{"formula": "Al4TaSc", "sg": "F-43m", "case": "point defect Sc_Al[0], pure-element reservoirs, 24-atom supercell", "xc": "DFT (r2SCAN)", "formation energy E_f [eV]": 1.5}
{"formula": "GaZnAu2Sr", "sg": "F222", "xc": "DFT (PBEsol)", "electronic density of states near the Fermi level (within about 0.4 eV) [states/eV per atom]": 0.449}